At the r2SCAN level, Ba4AgAu (space group P4/mmm) shows a ρλ figure of merit along the worst transport axis of 28.5 ×10⁻¹⁶ Ω m² and a current spin polarization of -18 %.
At the r2SCAN level, monoclinic Sc2Pt3In2 (space group C2/m) shows a ρλ figure of merit along the worst transport axis of 42.5 ×10⁻¹⁶ Ω m².
According to r2SCAN, tetragonal La2Pt4Si3Sb (space group P-4m2) has a ρλ figure of merit along the worst transport axis of 23.3 ×10⁻¹⁶ Ω m².
According to r2SCAN, monoclinic Mg8RhGa2 (space group C2/m) has a ρλ figure of merit along the worst transport axis of 18.3 ×10⁻¹⁶ Ω m².
At the r2SCAN level, tetragonal Sc5Pd4Al (space group P4/mmm) shows a ρλ figure of merit along the worst transport axis of 16.0 ×10⁻¹⁶ Ω m².
According to r2SCAN, trigonal LaScIr2Ga2 (space group P-3m1) has a ρλ figure of merit along the worst transport axis of 16.2 ×10⁻¹⁶ Ω m².
At the r2SCAN level, orthorhombic TaNiPt4 (space group Cmmm) shows a ρλ figure of merit along the worst transport axis of 20.1 ×10⁻¹⁶ Ω m².
According to r2SCAN, tetragonal VNiAl2 (space group P4/mmm) has a ρλ figure of merit along the worst transport axis of 18.9 ×10⁻¹⁶ Ω m².
According to r2SCAN, tetragonal CaMg4Rh2 (space group P4_2/mnm) has a ρλ figure of merit along the worst transport axis of 17.5 ×10⁻¹⁶ Ω m².
According to r2SCAN, Mn2Pd3Au4 (space group C2/m) has a ρλ figure of merit along the worst transport axis of 20.5 ×10⁻¹⁶ Ω m².
At the r2SCAN level, tetragonal NbRh4Ga5 (space group P4/mmm) shows a ρλ figure of merit along the worst transport axis of 31.7 ×10⁻¹⁶ Ω m².
At the r2SCAN level, HoFeC2 (space group Amm2) shows a ρλ figure of merit along the worst transport axis of 26.9 ×10⁻¹⁶ Ω m².
According to r2SCAN, tetragonal Ca2AuGa7 (space group P4mm) has a ρλ figure of merit along the worst transport axis of 105 ×10⁻¹⁶ Ω m².
At the r2SCAN level, orthorhombic Mn5Pt6Ga (space group Immm) shows a ρλ figure of merit along the worst transport axis of 30.8 ×10⁻¹⁶ Ω m² and a current spin polarization of -4 %.
According to r2SCAN, orthorhombic MgCrN2 (space group Pna2_1) has a ρλ figure of merit along the worst transport axis of 189 ×10⁻¹⁶ Ω m² and a current spin polarization of 100 %.
At the r2SCAN level, hexagonal ThMgHg (space group P-62m) shows a ρλ figure of merit along the worst transport axis of 107 ×10⁻¹⁶ Ω m².